First-principles data

According to RPBE, silicon diffusion along the (001) Σ5 twist boundary in fcc Ir (remark: the same calculation in r2SCAN missed its lab check) has an energy of the substitutional Si above the most stable state of Si there of 0.00 eV, an energy of the pair of substitutional Si and a vacancy on Ir sites above the most stable state of Si there of 0.89 eV and an energy of the Si interstitial or interstitialcy above the most stable state of Si there of 0.74 eV.